Task: estimate the DFT-r2SCAN result for Ce4B2Cl5 [Immm, #71].
Answer: density ρ 4.48 g/cm3, energy above the convex hull of competing phases 48 meV per atom, cohesive energy (E_coh) 4.93 eV per atom and total density of states (TDOS) at EF 0.24 per eV per atom

Q: What does DFT-HSE06 give for ZnMn2O3 [P-4m2, #115]?
A: The volume per atom is 13 Å³ per atom.

Task: estimate the DFT-r2SCAN result for Sr3OsN3 [P63/m, #176].
Answer: density ρ 5.92 g/cm3, energy above the convex hull of competing phases -18 meV per atom and cohesive energy (E_coh) 4.72 eV per atom

Task: estimate the DFT-r2SCAN result for La2Mn2O2S3 [I-4m2, #119].
Answer: volume per atom 20 Å³ per atom

Q: What does DFT-HSE06 give for Zn2TaN3 [R-3m, #166]?
A: The ΔHf is -0.5 eV per atom.

Task: estimate the DFT-PBE result for Ba2Lu2O4Te [Cmmm, #65].
Answer: ΔHf -2.8 eV per atom

Task: estimate the r²SCAN+U result for VCl3 [C2/c, #15].
Answer: density ρ 2.51 g/cm3 and energy above the convex hull of competing phases 34 meV per atom
When VCl3 (R-3) is measured, the density is 2.82 g/cm³ (293 K, pyknometry).

Task: estimate the DFT-r2SCAN result for Al2Ta6O11 [P-3m1].
Answer: volume per atom 12 Å³ per atom

Task: estimate the DFT-r2SCAN result for TlYI4 [P2/c, #13].
Answer: magnetic moment 0.0 Bohr magnetons per atom

Q: What does DFT-PBE give for LaCeAsTe [P21/m, #11]?
A: The density ρ is 6.46 g/cm3, the energy above the convex hull of competing phases is -25 meV per atom, the cohesive energy (E_coh) is 5.03 eV per atom and the total density of states (TDOS) at EF is 1.61 per eV per atom.

Q: What does DFT-HSE06 give for RbInS2 [I4/mcm, #140]?
A: The calculated Eg is 3.3 eV.

Q: What does DFT-r2SCAN give for Mn3AlN [Pm-3m, #221]?
A: The maximum on-site magnetic moment is 2.90 Bohr magnetons, the magnetization is 0.00 T, the abs((N_↑ − N_↓)/(N_↑ + N_↓)) at EF is 0.0 % and the FM stabilisation energy against the most favourable competing order is -68.8 meV per magnetic atom.

Q: What does DFT-PBE give for Hg [Pm-3n, #223]?
A: The magnetic moment is 0.0 Bohr magnetons per atom.

Q: What does DFT-r2SCAN give for BaCuCrTe3 [Cmcm]?
A: The volume per atom is 28 Å³ per atom.

Q: What does DD-r²SCANH with spin-orbit coupling give for Cs2SrBr2Cl2 [I212121, #24]?
A: The calculated Eg is 7.5 eV.

Q: What does DFT-PBE give for MnFeCoNi [F-43m, #216]?
A: The density ρ is 7.97 g/cm3, the energy above the convex hull of competing phases is 119 meV per atom, the cohesive energy (E_coh) is 4.64 eV per atom and the total density of states (TDOS) at EF is 1.17 per eV per atom.

Task: estimate the DFT-r2SCAN result for MnGaAlTe4 [I-4, #82].
Answer: magnetic moment 0.0 Bohr magnetons per atom

Q: What does r²SCAN+rVV10 give for KAs4O6I [P6/mmm, #191]?
A: The density ρ is 4.29 g/cm3, the energy above the convex hull of competing phases is -38 meV per atom and the cohesive energy (E_coh) is 4.05 eV per atom.

Q: What does r²SCAN+rVV10 give for Na3AlAs2 [Ibam, #72]?
A: The shear modulus is 15 GPa and the Young's modulus E is 39 GPa.

Q: What does r²SCAN+rVV10 give for CoMn3Te4 [P-42m, #111] (remark: the magnetic order is undecided)?
A: The maximum on-site magnetic moment is 4.22 Bohr magnetons and the magnetization is 0.00 T.

Task: estimate the DFT-r2SCAN result for LiRh2Zn [Fm-3m].
Answer: magnetic moment 0.1 Bohr magnetons per atom

Q: What does DFT-PBEsol give for ThIn [Cmcm]?
A: The ΔHf is -0.3 eV per atom.

Task: estimate the DFT-HSE06 result for NaBiTi2O6 [R3, #146].
Answer: volume per atom 12 Å³ per atom

Q: What does DFT-PBEsol give for Sc5FeGe2 [Cmcm, #63]?
A: The ΔHf is -0.6 eV per atom.

Q: What does an optimally tuned hybrid (PBE-based) give for LiMgAlH6 [P321, #150]?
A: The calculated Eg^dir − Eg (optimally tuned hybrid) is 0.23 eV, the tuned short-range exact-exchange admixture is 44.5 % and the quadratic spread of the Wannier function used to tune the functional is 1.17 Å².

Q: What does r²SCAN+rVV10 give for In2IBr [Amm2, #38]?
A: The ΔHf is -0.6 eV per atom.

Q: What does DFT-PBE give for BaLu2F8 [C2/m, #12]?
A: The density ρ is 6.87 g/cm3, the energy above the convex hull of competing phases is -6 meV per atom and the cohesive energy (E_coh) is 5.78 eV per atom.

Task: estimate the r²SCAN+U+rVV10 result for Fe(OH)3·H2O [Pc, #7].
Answer: volume per atom 7 Å³ per atom

Task: estimate the DFT-r2SCAN result for LaFeH7 [R3m, #160].
Answer: ΔHf -0.3 eV per atom

Q: What does PBEsol+DMFT at 600 K give for Na3Ni2AlO6 [C2, #5]?
A: The magnetic-ion share of the DOS at whichever edge of that gap has the smaller share is 1 %.

Task: estimate the DFT-r2SCAN result for KInI4 [I-42m].
Answer: magnetic moment 0.0 Bohr magnetons per atom

Q: What does r²SCAN+U give for Mn3MoO6 [R3]?
A: The density ρ is 5.21 g/cm3 and the energy above the convex hull of competing phases is 48 meV per atom.